La4AgAu3 (space group Pmm2) was studied in r2SCAN, where its density of electronic states at ε_F equals 0.64 per eV per atom. Sc7Ru3 (space group C2/m) was studied in r2SCAN, where its density of electronic states at ε_F equals 0.80 per eV per atom.